Computed values

## an In dangling bond (backed by two P and one O) near the interface of Al2O3 on In-terminated InP(001), 0.5 Å into the InP from interface 1, the upper cation-terminated (001) face of InP against Al2O3, total charge +1, reaction: In-H + H on an anion → bare In + H2
HISS results
remark: one path at one site in one model; an end point may not be fully relaxed; not checked against measurements
initial state energy (EIS) with respect to the isolated neutral DB, gaseous H2 and a hole at the InP valence band edge: -2.10 eV
final-state energy relative to the isolated neutral dangling bond, gas-phase H2 and a hole at the InP VBM: -1.74 eV